Calculated properties

Crystal; System; Method; Remark; Energy difference from the wurtzite phase, E − E_wurtzite [meV per formula unit]
rock salt GaN with Zn on 12.5% of the cation sites and Sn on 12.5% of the cation sites; stress-free, one quasi-random Ga36Zn6Sn6N48 cell; LDA; the same calculation in r2SCAN+rVV10 missed its lab check; 726.1
Mg-doped zincblende AlN (18.8% cation substitution) with charge-compensating vacancies on 6.25% of the N sites; fully relaxed, single Al39Mg9N45 SQS; r²SCAN+rVV10; not checked against measurements; 106.0
sphalerite-type AlN with Li and Ti occupying 8.33% and 16.7% of the cation sublattice, respectively; fully relaxed, single Al36Ti8Li4N48 SQS; PBEsol; not checked against measurements; 96.1
layered hexagonal (held flat) ZnO with Na on 4.17% of the cation sites and Y on 4.17% of the cation sites; stress-free, one quasi-random Zn44Na2Y2O48 cell; r²SCAN+rVV10; not checked against measurements; 84.4